Relaxed structures from a DFT study of the reaction SiCl3* → SiCl2* + Cl* (decomposition of an adsorbed fragment; the group's Cl moves to a surface Si atom that is two bonds from its site, and its Si atom bonds to a surface Si atom that is bonded to its site) at two neighbouring rebonded atoms at a step's foot (Si-SiCl3 and Si-Cl) on otherwise clean Si(001)-2×1 with rebonded SB steps

They can include metastable forms and reference structures, such as a clean host or a free molecule. Learned potentials proposed many of the starting structures, and made any amorphous part.

A slab (Cl4H64Si205), relaxed in r2SCAN+rVV10 with the first 128 atoms held:
273
Lattice="15.3748 0 0 0 30.7495 0 0 0 25" pbc="T T F"
H 1.922 0.789 6
H 5.766 0.789 6
H 9.609 0.789 6
H 13.453 0.789 6
H 1.922 3.055 6
H 5.766 3.055 6
H 9.609 3.055 6
H 13.453 3.055 6
H 1.922 4.633 6
H 5.766 4.633 6
H 9.609 4.633 6
H 13.453 4.633 6
H 1.922 6.899 6
H 5.766 6.899 6
H 9.609 6.899 6
H 13.453 6.899 6
H 1.922 8.476 6
H 5.766 8.476 6
H 9.609 8.476 6
H 13.453 8.476 6
H 1.922 10.742 6
H 5.766 10.742 6
H 9.609 10.742 6
H 13.453 10.742 6
H 1.922 12.32 6
H 5.766 12.32 6
H 9.609 12.32 6
H 13.453 12.32 6
H 1.922 14.586 6
H 5.766 14.586 6
H 9.609 14.586 6
H 13.453 14.586 6
H 1.922 16.164 6
H 5.766 16.164 6
H 9.609 16.164 6
H 13.453 16.164 6
H 1.922 18.43 6
H 5.766 18.43 6
H 9.609 18.43 6
H 13.453 18.43 6
H 1.922 20.007 6
H 5.766 20.007 6
H 9.609 20.007 6
H 13.453 20.007 6
H 1.922 22.273 6
H 5.766 22.273 6
H 9.609 22.273 6
H 13.453 22.273 6
H 1.922 23.851 6
H 5.766 23.851 6
H 9.609 23.851 6
H 13.453 23.851 6
H 1.922 26.117 6
H 5.766 26.117 6
H 9.609 26.117 6
H 13.453 26.117 6
H 1.922 27.695 6
H 5.766 27.695 6
H 9.609 27.695 6
H 13.453 27.695 6
H 1.922 29.961 6
H 5.766 29.961 6
H 9.609 29.961 6
H 13.453 29.961 6
Si 1.922 1.922 6.968
Si 5.766 1.922 6.968
Si 9.609 1.922 6.968
Si 13.453 1.922 6.968
Si 1.922 5.766 6.968
Si 5.766 5.766 6.968
Si 9.609 5.766 6.968
Si 13.453 5.766 6.968
Si 1.922 9.609 6.968
Si 5.766 9.609 6.968
Si 9.609 9.609 6.968
Si 13.453 9.609 6.968
Si 1.922 13.453 6.968
Si 5.766 13.453 6.968
Si 9.609 13.453 6.968
Si 13.453 13.453 6.968
Si 1.922 17.297 6.968
Si 5.766 17.297 6.968
Si 9.609 17.297 6.968
Si 13.453 17.297 6.968
Si 1.922 21.14 6.968
Si 5.766 21.14 6.968
Si 9.609 21.14 6.968
Si 13.453 21.14 6.968
Si 1.922 24.984 6.968
Si 5.766 24.984 6.968
Si 9.609 24.984 6.968
Si 13.453 24.984 6.968
Si 1.922 28.828 6.968
Si 5.766 28.828 6.968
Si 9.609 28.828 6.968
Si 13.453 28.828 6.968
Si 0 1.922 8.327
Si 3.844 1.922 8.327
Si 7.687 1.922 8.327
Si 11.531 1.922 8.327
Si 0 5.766 8.327
Si 3.844 5.766 8.327
Si 7.687 5.766 8.327
Si 11.531 5.766 8.327
Si 0 9.609 8.327
Si 3.844 9.609 8.327
Si 7.687 9.609 8.327
Si 11.531 9.609 8.327
Si 0 13.453 8.327
Si 3.844 13.453 8.327
Si 7.687 13.453 8.327
Si 11.531 13.453 8.327
Si 0 17.297 8.327
Si 3.844 17.297 8.327
Si 7.687 17.297 8.327
Si 11.531 17.297 8.327
Si 0 21.14 8.327
Si 3.844 21.14 8.327
Si 7.687 21.14 8.327
Si 11.531 21.14 8.327
Si 0 24.984 8.327
Si 3.844 24.984 8.327
Si 7.687 24.984 8.327
Si 11.531 24.984 8.327
Si 0 28.828 8.327
Si 3.844 28.828 8.327
Si 7.687 28.828 8.327
Si 11.531 28.828 8.327
Si 0 3.834 9.616
Si 7.686 3.833 9.617
Si 3.846 3.854 9.616
Si 11.53 3.853 9.616
Si 0.019 11.528 9.621
Si 3.871 11.518 9.622
Si 7.685 11.525 9.615
Si 11.556 11.523 9.6
Si 0.016 26.907 9.619
Si 3.893 26.922 9.619
Si 7.703 26.906 9.619
Si 11.582 26.921 9.619
Si 3.85 15.374 9.68
Si 7.65 15.375 9.675
Si 11.534 15.375 9.675
Si 15.336 15.377 9.673
Si 3.882 19.219 9.716
Si 7.664 19.218 9.71
Si 11.57 19.219 9.717
Si 15.35 19.218 9.71
Si 3.844 23.061 9.674
Si 7.638 23.063 9.667
Si 11.532 23.061 9.674
Si 15.329 23.063 9.668
Si 0.007 7.702 9.792
Si 3.846 7.712 9.788
Si 7.685 7.702 9.795
Si 11.525 7.711 9.784
Si -0.001 30.723 9.784
Si 3.842 30.735 9.793
Si 7.685 30.723 9.784
Si 11.528 30.735 9.793
Si 1.923 3.842 10.937
Si 5.766 3.846 10.945
Si 9.609 3.838 10.94
Si 13.452 3.842 10.939
Si 1.947 11.507 10.924
Si 9.632 11.459 10.868
Si 13.469 11.585 10.927
Si 1.958 26.935 10.889
Si 9.648 26.929 10.888
Si 5.779 11.563 10.951
Si 9.589 15.343 10.971
Si 1.898 15.362 10.968
Si 1.926 19.22 11.009
Si 9.614 19.214 11.011
Si 1.893 23.075 10.957
Si 9.577 23.072 10.954
Si 5.805 26.863 10.973
Si 13.493 26.864 10.972
Si 5.75 15.402 11.091
Si 13.431 15.423 11.083
Si 5.738 23.026 11.082
Si 13.427 23.026 11.081
Si 1.926 7.731 11.237
Si 9.609 7.718 11.236
Si 13.451 7.733 11.214
Si 5.763 7.755 11.235
Si 5.781 19.223 11.186
Si 13.467 19.224 11.188
Si 1.913 30.698 11.228
Si 5.769 30.686 11.229
Si 9.599 30.695 11.229
Si 13.456 30.685 11.226
Si 1.94 13.408 12.232
Si 9.609 13.352 12.182
Si 1.928 25.04 12.208
Si 9.613 25.034 12.21
Si 13.439 13.453 12.343
Si 1.908 17.27 12.313
Si 9.601 17.254 12.318
Si 1.9 21.172 12.306
Si 9.586 21.169 12.303
Si 5.766 13.433 12.362
Si 5.74 24.982 12.363
Si 13.43 24.983 12.361
Si 1.817 2.008 12.455
Si 5.869 2.002 12.458
Si 9.499 2.004 12.46
Si 13.554 2 12.453
Si 2.03 5.671 12.461
Si 5.662 5.688 12.462
Si 9.71 5.665 12.461
Si 13.345 5.68 12.462
Si 5.723 9.839 12.519
Si 9.606 9.792 12.51
Si 13.457 9.826 12.476
Si 2.002 28.638 12.542
Si 9.69 28.633 12.54
Si 1.995 9.781 12.578
Si 5.766 17.26 12.562
Si 13.456 17.267 12.573
Si 5.771 21.184 12.568
Si 13.459 21.185 12.566
Si 5.665 28.622 12.555
Si 13.353 28.623 12.554
Si 3.845 2.902 13.194
Si 11.528 2.897 13.19
Si 7.683 4.783 13.204
Si 15.373 4.782 13.192
Si 7.684 27.724 13.348
Si 15.372 27.727 13.352
Si 0.034 10.703 13.469
Si 3.821 12.984 13.626
Si 11.483 13.029 13.584
Si 0.042 13.148 13.579
Si 7.748 13.073 13.591
Si 0.044 25.275 13.579
Si 7.729 25.277 13.58
Si 3.802 25.478 13.62
Si 11.494 25.48 13.618
Si 11.539 10.546 13.691
Si 7.68 10.567 13.701
Si 0.104 17.078 13.831
Si 7.786 17.106 13.829
Si 3.735 17.199 13.81
Si 11.421 17.238 13.828
Si 3.728 21.261 13.797
Si 11.414 21.267 13.791
Si 0.104 21.389 13.833
Si 7.791 21.409 13.835
Si 7.683 2.549 13.911
Si 15.37 2.553 13.899
Si 3.847 5.131 13.911
Si 11.528 5.124 13.908
Si 3.856 10.49 13.871
Si 3.816 27.979 13.984
Si 11.504 27.979 13.983
Si 2.925 15.001 14.437
Si 2.887 23.461 14.425
Si 10.577 23.468 14.423
Si 10.625 15.055 14.506
Si 0.827 19.233 14.586
Si 8.539 19.263 14.571
Si 8.399 15.018 14.877
Si 3.05 19.233 14.85
Si 10.759 19.26 14.901
Si 0.684 15.015 14.993
Si 0.659 23.434 15.065
Si 8.348 23.446 15.083
Cl 8.719 7.735 15.603
Cl 11.703 9.847 15.636
Si 7.709 9.524 15.792
Cl 5.839 9.039 16.475
Cl 8.597 10.656 17.243

A slab (Cl4H64Si205), relaxed in r2SCAN+rVV10 with the first 128 atoms held:
273
Lattice="15.3748 0 0 0 30.7495 0 0 0 25" pbc="T T F"
H 1.922 0.789 6
H 5.766 0.789 6
H 9.609 0.789 6
H 13.453 0.789 6
H 1.922 3.055 6
H 5.766 3.055 6
H 9.609 3.055 6
H 13.453 3.055 6
H 1.922 4.633 6
H 5.766 4.633 6
H 9.609 4.633 6
H 13.453 4.633 6
H 1.922 6.899 6
H 5.766 6.899 6
H 9.609 6.899 6
H 13.453 6.899 6
H 1.922 8.476 6
H 5.766 8.476 6
H 9.609 8.476 6
H 13.453 8.476 6
H 1.922 10.742 6
H 5.766 10.742 6
H 9.609 10.742 6
H 13.453 10.742 6
H 1.922 12.32 6
H 5.766 12.32 6
H 9.609 12.32 6
H 13.453 12.32 6
H 1.922 14.586 6
H 5.766 14.586 6
H 9.609 14.586 6
H 13.453 14.586 6
H 1.922 16.164 6
H 5.766 16.164 6
H 9.609 16.164 6
H 13.453 16.164 6
H 1.922 18.43 6
H 5.766 18.43 6
H 9.609 18.43 6
H 13.453 18.43 6
H 1.922 20.007 6
H 5.766 20.007 6
H 9.609 20.007 6
H 13.453 20.007 6
H 1.922 22.273 6
H 5.766 22.273 6
H 9.609 22.273 6
H 13.453 22.273 6
H 1.922 23.851 6
H 5.766 23.851 6
H 9.609 23.851 6
H 13.453 23.851 6
H 1.922 26.117 6
H 5.766 26.117 6
H 9.609 26.117 6
H 13.453 26.117 6
H 1.922 27.695 6
H 5.766 27.695 6
H 9.609 27.695 6
H 13.453 27.695 6
H 1.922 29.961 6
H 5.766 29.961 6
H 9.609 29.961 6
H 13.453 29.961 6
Si 1.922 1.922 6.968
Si 5.766 1.922 6.968
Si 9.609 1.922 6.968
Si 13.453 1.922 6.968
Si 1.922 5.766 6.968
Si 5.766 5.766 6.968
Si 9.609 5.766 6.968
Si 13.453 5.766 6.968
Si 1.922 9.609 6.968
Si 5.766 9.609 6.968
Si 9.609 9.609 6.968
Si 13.453 9.609 6.968
Si 1.922 13.453 6.968
Si 5.766 13.453 6.968
Si 9.609 13.453 6.968
Si 13.453 13.453 6.968
Si 1.922 17.297 6.968
Si 5.766 17.297 6.968
Si 9.609 17.297 6.968
Si 13.453 17.297 6.968
Si 1.922 21.14 6.968
Si 5.766 21.14 6.968
Si 9.609 21.14 6.968
Si 13.453 21.14 6.968
Si 1.922 24.984 6.968
Si 5.766 24.984 6.968
Si 9.609 24.984 6.968
Si 13.453 24.984 6.968
Si 1.922 28.828 6.968
Si 5.766 28.828 6.968
Si 9.609 28.828 6.968
Si 13.453 28.828 6.968
Si 0 1.922 8.327
Si 3.844 1.922 8.327
Si 7.687 1.922 8.327
Si 11.531 1.922 8.327
Si 0 5.766 8.327
Si 3.844 5.766 8.327
Si 7.687 5.766 8.327
Si 11.531 5.766 8.327
Si 0 9.609 8.327
Si 3.844 9.609 8.327
Si 7.687 9.609 8.327
Si 11.531 9.609 8.327
Si 0 13.453 8.327
Si 3.844 13.453 8.327
Si 7.687 13.453 8.327
Si 11.531 13.453 8.327
Si 0 17.297 8.327
Si 3.844 17.297 8.327
Si 7.687 17.297 8.327
Si 11.531 17.297 8.327
Si 0 21.14 8.327
Si 3.844 21.14 8.327
Si 7.687 21.14 8.327
Si 11.531 21.14 8.327
Si 0 24.984 8.327
Si 3.844 24.984 8.327
Si 7.687 24.984 8.327
Si 11.531 24.984 8.327
Si 0 28.828 8.327
Si 3.844 28.828 8.327
Si 7.687 28.828 8.327
Si 11.531 28.828 8.327
Si 3.845 3.834 9.616
Si 11.532 3.834 9.616
Si 0 3.854 9.615
Si 7.689 3.854 9.617
Si 3.837 11.53 9.62
Si 7.689 11.526 9.613
Si 11.564 11.522 9.606
Si 15.356 11.514 9.623
Si 3.829 26.908 9.618
Si 7.638 26.922 9.618
Si 11.516 26.907 9.619
Si 15.326 26.923 9.619
Si 3.866 15.378 9.668
Si 7.668 15.378 9.671
Si 11.554 15.373 9.677
Si 15.355 15.373 9.679
Si 3.877 19.216 9.714
Si 7.653 19.218 9.717
Si 11.558 19.219 9.71
Si 15.345 19.221 9.715
Si 3.88 23.063 9.671
Si 7.684 23.06 9.676
Si 11.572 23.064 9.668
Si 15.369 23.061 9.674
Si 3.836 7.705 9.798
Si 7.687 7.708 9.779
Si 11.53 7.705 9.8
Si 15.371 7.71 9.785
Si 0.003 30.736 9.792
Si 3.844 30.723 9.782
Si 7.69 30.736 9.792
Si 11.534 30.723 9.782
Si 1.922 3.843 10.938
Si 5.767 3.843 10.941
Si 9.611 3.837 10.941
Si 13.454 3.843 10.94
Si 1.911 11.492 10.923
Si 9.635 11.461 10.869
Si 5.761 11.588 10.929
Si 1.887 26.945 10.887
Si 9.572 26.937 10.887
Si 13.454 11.548 10.959
Si 1.93 15.356 10.967
Si 9.607 15.353 10.967
Si 1.926 19.219 11.012
Si 9.608 19.215 11.012
Si 1.94 23.08 10.965
Si 9.637 23.074 10.962
Si 5.726 26.866 10.97
Si 13.413 26.868 10.972
Si 5.767 15.432 11.07
Si 13.455 15.388 11.089
Si 5.785 23.026 11.079
Si 13.474 23.032 11.078
Si 1.913 7.735 11.24
Si 5.771 7.735 11.221
Si 9.592 7.716 11.234
Si 13.457 7.756 11.235
Si 5.762 19.216 11.196
Si 13.447 19.225 11.179
Si 1.932 30.702 11.227
Si 5.76 30.684 11.223
Si 9.62 30.696 11.224
Si 13.45 30.687 11.225
Si 1.908 13.398 12.228
Si 9.621 13.364 12.174
Si 9.605 25.041 12.207
Si 1.915 25.05 12.204
Si 5.779 13.467 12.327
Si 1.938 17.268 12.315
Si 9.599 17.264 12.322
Si 1.94 21.17 12.314
Si 9.629 21.165 12.313
Si 5.658 1.996 12.45
Si 13.464 13.42 12.367
Si 5.792 24.984 12.356
Si 13.479 24.988 12.362
Si 2.029 2.01 12.456
Si 9.724 1.999 12.454
Si 13.35 2 12.453
Si 1.809 5.673 12.461
Si 5.871 5.679 12.466
Si 9.5 5.664 12.468
Si 13.557 5.685 12.455
Si 5.783 9.831 12.492
Si 9.591 9.792 12.509
Si 13.529 9.829 12.531
Si 13.454 17.256 12.539
Si 1.842 28.645 12.537
Si 9.526 28.64 12.536
Si 1.801 9.78 12.585
Si 5.766 17.255 12.583
Si 5.754 21.184 12.561
Si 13.441 21.189 12.559
Si 5.868 28.625 12.552
Si 13.555 28.628 12.553
Si -0.001 2.9 13.192
Si 7.689 2.881 13.179
Si 3.84 4.785 13.193
Si 11.535 4.779 13.193
Si 3.847 27.733 13.347
Si 11.534 27.734 13.34
Si 3.797 10.727 13.391
Si 0.026 12.913 13.631
Si 11.496 12.983 13.592
Si 7.75 13.142 13.565
Si 3.809 13.174 13.578
Si 3.804 25.279 13.572
Si 11.49 25.29 13.576
Si 0.04 25.507 13.615
Si 7.725 25.488 13.615
Si 11.537 10.488 13.68
Si 7.687 10.659 13.686
Si 0.097 17.123 13.8
Si 3.735 17.1 13.837
Si 7.796 17.099 13.846
Si 11.437 17.165 13.805
Si 0.098 21.315 13.798
Si 3.736 21.341 13.838
Si 7.792 21.269 13.788
Si 11.429 21.423 13.841
Si 11.537 2.547 13.906
Si 3.847 2.555 13.902
Si 7.684 5.099 13.905
Si 15.367 5.128 13.908
Si 15.354 10.421 13.998
Si 0.028 27.997 13.985
Si 7.715 27.986 13.984
Si 0.951 14.931 14.405
Si 10.553 14.992 14.44
Si 0.967 23.496 14.41
Si 8.639 23.472 14.415
Si 0.919 19.219 14.552
Si 10.67 19.288 14.56
Si 3.142 19.22 14.788
Si 8.445 19.205 14.783
Si 3.18 15.026 15.026
Si 8.333 15.018 14.996
Si 3.19 23.419 15.027
Si 10.868 23.458 15.068
Cl 11.531 9.78 15.632
Si 7.438 10.01 15.905
Cl 7.965 8.062 16.229
Cl 5.444 10.201 16.42
Cl 8.483 11.22 17.175

A slab (Cl4H64Si205), relaxed in r2SCAN+rVV10 with the first 128 atoms held:
273
Lattice="15.3748 0 0 0 30.7495 0 0 0 25" pbc="T T F"
H 1.922 0.789 6
H 5.766 0.789 6
H 9.609 0.789 6
H 13.453 0.789 6
H 1.922 3.055 6
H 5.766 3.055 6
H 9.609 3.055 6
H 13.453 3.055 6
H 1.922 4.633 6
H 5.766 4.633 6
H 9.609 4.633 6
H 13.453 4.633 6
H 1.922 6.899 6
H 5.766 6.899 6
H 9.609 6.899 6
H 13.453 6.899 6
H 1.922 8.476 6
H 5.766 8.476 6
H 9.609 8.476 6
H 13.453 8.476 6
H 1.922 10.742 6
H 5.766 10.742 6
H 9.609 10.742 6
H 13.453 10.742 6
H 1.922 12.32 6
H 5.766 12.32 6
H 9.609 12.32 6
H 13.453 12.32 6
H 1.922 14.586 6
H 5.766 14.586 6
H 9.609 14.586 6
H 13.453 14.586 6
H 1.922 16.164 6
H 5.766 16.164 6
H 9.609 16.164 6
H 13.453 16.164 6
H 1.922 18.43 6
H 5.766 18.43 6
H 9.609 18.43 6
H 13.453 18.43 6
H 1.922 20.007 6
H 5.766 20.007 6
H 9.609 20.007 6
H 13.453 20.007 6
H 1.922 22.273 6
H 5.766 22.273 6
H 9.609 22.273 6
H 13.453 22.273 6
H 1.922 23.851 6
H 5.766 23.851 6
H 9.609 23.851 6
H 13.453 23.851 6
H 1.922 26.117 6
H 5.766 26.117 6
H 9.609 26.117 6
H 13.453 26.117 6
H 1.922 27.695 6
H 5.766 27.695 6
H 9.609 27.695 6
H 13.453 27.695 6
H 1.922 29.961 6
H 5.766 29.961 6
H 9.609 29.961 6
H 13.453 29.961 6
Si 1.922 1.922 6.968
Si 5.766 1.922 6.968
Si 9.609 1.922 6.968
Si 13.453 1.922 6.968
Si 1.922 5.766 6.968
Si 5.766 5.766 6.968
Si 9.609 5.766 6.968
Si 13.453 5.766 6.968
Si 1.922 9.609 6.968
Si 5.766 9.609 6.968
Si 9.609 9.609 6.968
Si 13.453 9.609 6.968
Si 1.922 13.453 6.968
Si 5.766 13.453 6.968
Si 9.609 13.453 6.968
Si 13.453 13.453 6.968
Si 1.922 17.297 6.968
Si 5.766 17.297 6.968
Si 9.609 17.297 6.968
Si 13.453 17.297 6.968
Si 1.922 21.14 6.968
Si 5.766 21.14 6.968
Si 9.609 21.14 6.968
Si 13.453 21.14 6.968
Si 1.922 24.984 6.968
Si 5.766 24.984 6.968
Si 9.609 24.984 6.968
Si 13.453 24.984 6.968
Si 1.922 28.828 6.968
Si 5.766 28.828 6.968
Si 9.609 28.828 6.968
Si 13.453 28.828 6.968
Si 0 1.922 8.327
Si 3.844 1.922 8.327
Si 7.687 1.922 8.327
Si 11.531 1.922 8.327
Si 0 5.766 8.327
Si 3.844 5.766 8.327
Si 7.687 5.766 8.327
Si 11.531 5.766 8.327
Si 0 9.609 8.327
Si 3.844 9.609 8.327
Si 7.687 9.609 8.327
Si 11.531 9.609 8.327
Si 0 13.453 8.327
Si 3.844 13.453 8.327
Si 7.687 13.453 8.327
Si 11.531 13.453 8.327
Si 0 17.297 8.327
Si 3.844 17.297 8.327
Si 7.687 17.297 8.327
Si 11.531 17.297 8.327
Si 0 21.14 8.327
Si 3.844 21.14 8.327
Si 7.687 21.14 8.327
Si 11.531 21.14 8.327
Si 0 24.984 8.327
Si 3.844 24.984 8.327
Si 7.687 24.984 8.327
Si 11.531 24.984 8.327
Si 0 28.828 8.327
Si 3.844 28.828 8.327
Si 7.687 28.828 8.327
Si 11.531 28.828 8.327
Si 7.687 3.833 9.617
Si 15.373 3.834 9.616
Si 3.843 3.853 9.616
Si 11.53 3.854 9.617
Si 3.822 11.531 9.619
Si 7.669 11.522 9.602
Si 11.541 11.526 9.613
Si 15.344 11.516 9.623
Si 0.017 26.907 9.618
Si 3.894 26.922 9.619
Si 7.704 26.906 9.619
Si 11.582 26.922 9.618
Si 3.875 15.374 9.671
Si 7.68 15.376 9.674
Si 11.561 15.374 9.675
Si 15.36 15.376 9.683
Si 3.876 19.221 9.715
Si 7.659 19.217 9.716
Si 11.565 19.22 9.714
Si 15.346 19.217 9.711
Si 3.844 23.061 9.676
Si 7.641 23.065 9.666
Si 11.533 23.06 9.676
Si 15.333 23.063 9.67
Si 3.832 7.711 9.781
Si 7.693 7.7 9.79
Si 11.535 7.711 9.785
Si 15.368 7.702 9.798
Si 3.842 30.737 9.793
Si 7.686 30.723 9.785
Si 11.529 30.736 9.792
Si 15.373 30.724 9.784
Si 1.921 3.843 10.938
Si 5.764 3.843 10.94
Si 9.609 3.838 10.941
Si 13.452 3.846 10.943
Si 1.897 11.494 10.926
Si 9.596 11.458 10.866
Si 5.749 11.585 10.92
Si 1.959 26.942 10.888
Si 9.648 26.932 10.888
Si 13.439 11.554 10.957
Si 9.621 15.344 10.972
Si 1.94 15.357 10.97
Si 1.923 19.218 11.01
Si 9.613 19.215 11.015
Si 1.894 23.077 10.965
Si 9.577 23.074 10.957
Si 5.806 26.867 10.972
Si 13.495 26.866 10.97
Si 5.78 15.42 11.075
Si 13.459 15.401 11.094
Si 5.741 23.032 11.079
Si 13.431 23.025 11.08
Si 1.922 7.732 11.237
Si 5.756 7.724 11.206
Si 9.616 7.714 11.23
Si 13.444 7.763 11.241
Si 5.769 19.225 11.19
Si 13.459 19.222 11.184
Si 1.913 30.703 11.227
Si 5.769 30.689 11.228
Si 9.601 30.698 11.228
Si 13.456 30.687 11.226
Si 1.905 13.4 12.233
Si 9.621 13.353 12.182
Si 1.929 25.046 12.205
Si 9.616 25.037 12.211
Si 5.775 13.45 12.338
Si 1.933 17.271 12.316
Si 9.617 17.253 12.322
Si 1.905 21.166 12.316
Si 9.593 21.17 12.308
Si 13.46 13.43 12.358
Si 5.74 24.987 12.363
Si 13.432 24.983 12.356
Si 1.813 2.01 12.457
Si 5.867 2.004 12.458
Si 9.5 2.005 12.461
Si 13.553 2.001 12.454
Si 2.025 5.673 12.459
Si 5.66 5.678 12.463
Si 9.715 5.666 12.464
Si 13.344 5.69 12.459
Si 5.769 9.815 12.461
Si 9.628 9.787 12.5
Si 13.514 9.842 12.537
Si 2.005 28.645 12.536
Si 9.697 28.636 12.538
Si 1.806 9.776 12.583
Si 5.75 17.26 12.565
Si 13.44 17.262 12.561
Si 5.779 21.192 12.563
Si 13.461 21.182 12.564
Si 5.663 28.627 12.553
Si 13.349 28.625 12.552
Si 3.842 2.904 13.193
Si 11.529 2.9 13.193
Si 7.686 4.783 13.2
Si 15.367 4.786 13.193
Si 7.686 27.732 13.338
Si 15.373 27.734 13.34
Si 3.798 10.713 13.393
Si 0.017 12.924 13.63
Si 7.733 13.026 13.578
Si 11.482 13.067 13.585
Si 3.804 13.156 13.586
Si 0.042 25.285 13.574
Si 7.73 25.293 13.577
Si 3.804 25.495 13.617
Si 11.498 25.475 13.616
Si 7.694 10.551 13.668
Si 11.548 10.562 13.699
Si 3.732 17.066 13.839
Si 0.096 17.152 13.794
Si 7.78 17.19 13.811
Si 11.42 17.167 13.848
Si 11.422 21.248 13.793
Si 3.743 21.285 13.794
Si 0.104 21.385 13.839
Si 7.792 21.435 13.842
Si 7.682 2.551 13.911
Si 15.369 2.557 13.901
Si 3.842 5.133 13.91
Si 11.532 5.127 13.911
Si 15.353 10.428 13.987
Si 3.815 27.99 13.985
Si 11.505 27.98 13.99
Si 0.935 14.946 14.406
Si 2.883 23.479 14.414
Si 10.596 23.455 14.422
Si 8.63 15.037 14.475
Si 8.599 19.313 14.534
Si 0.811 19.255 14.643
Si 3.041 19.189 14.672
Si 10.856 15.034 14.854
Si 10.815 19.231 14.93
Si 3.171 15.007 15.036
Si 0.657 23.439 15.048
Si 8.365 23.463 15.072
Cl 11.526 9.824 15.642
Cl 8.134 7.687 15.755
Si 7.434 9.619 15.786
Cl 5.432 9.526 16.278
Cl 8.355 10.648 17.284
